First-principles data

Q: What does PBE0-D3(BJ)//ωB97X-D3(BJ) give for the gas-phase dissociative electron attachment e⁻ + Zn(OH)(Me-amd) → Zn(Me-amd)⁻ (rearranged) + OH (Me-amd: N,N'-dimethylacetamidinato) (remark: not checked against measurements)?
A: The 0 K thermochemical limit for the reaction is 2.83 eV.